Simulation summary

| Formula | Method | Remark | Formation energy relative to Ta(s), HBr(g), NH3(g) and H2(g) [eV] |
|---|---|---|---|
| Ta(HBr)NBr4 adsorbed on (10-11)-oriented ε-TaN terminated by nitrogen atoms | RPBE//rev-vdW-DF2 | the same calculation in rev-vdW-DF2 missed its lab check | -5.26 |